When an O vacancy near the interface of orthorhombic Hf0.5Zr0.5O2(100) on amorphous Al2O3 (5.8 Å into the orthorhombic Hf0.5Zr0.5O2 from interface 2, at a site bonded to 2 Hf + 1 Zr) is calculated with TASK (remark: one site in one model; the same calculation in HSE06 missed its lab check), the (+2/+1) charge transition level above the VBM of orthorhombic Hf0.5Zr0.5O2 is 3.31 eV and the (+1/0) charge transition level above the VBM of orthorhombic Hf0.5Zr0.5O2 is 3.76 eV. We ran HISS on silicon on the hafnium site near the interface of o-Hf0.5Zr0.5O2(100) on a-SiO2 (orthorhombic Hf0.5Zr0.5O2, 6.3 Å from interface 1, O CN = 7) (remark: one site in one model; a metastable level in HSE06; the same calculation in HSE06 missed its lab check) and found that its (+1/0) charge transition level above the VBM of orthorhombic Hf0.5Zr0.5O2 is 1.49 eV, its (0/-1) charge transition level above the VBM of orthorhombic Hf0.5Zr0.5O2 is 5.82 eV and its (-1/-2) charge transition level above the VBM of orthorhombic Hf0.5Zr0.5O2 is 5.78 eV.